Simulation summary

CaHgO<sub>2</sub> (calcium mercury oxide) (No. 194) | PBEsol (remark: without LO-TO splitting) | ω<sub>max</sub>(Γ) 728 cm⁻¹
WCr<sub>3</sub>Al<sub>2</sub>C<sub>2</sub> (tungsten chromium aluminum carbide) (No. 156) | r2SCAN (remark: without LO-TO splitting) | ω<sub>max</sub>(Γ) 694 cm⁻¹
CoAg3Cu2 (C2/m) | PBEsol (remark: without LO-TO splitting) | ω<sub>max</sub>(Γ) 240 cm⁻¹
intermetallic SrAgIn<sub>2</sub> (No. 166) | PET-MAD-S 1.6 (machine-learned potential) (remark: without LO-TO splitting) | ω<sub>max</sub>(Γ) 145 cm⁻¹
SrCuNiP<sub>2</sub> (strontium copper nickel phosphide) (No. 119) | SevenNet-l3i5 (machine-learned potential) (remark: without LO-TO splitting) | ω<sub>max</sub>(Γ) 264 cm⁻¹
Pd3Au3Ga2 (P-62m) | PBEsol (remark: without LO-TO splitting) | ω<sub>max</sub>(Γ) 209 cm⁻¹
Sc3SnO (P4/mbm) | SevenNet-l3i5 (machine-learned potential) (remark: doubtful; without LO-TO splitting) | ω<sub>max</sub>(Γ) 377 cm⁻¹
Bi2Sb2S3Te3 (P2/m) | rVV10 (remark: without LO-TO splitting) | ω<sub>max</sub>(Γ) 227 cm⁻¹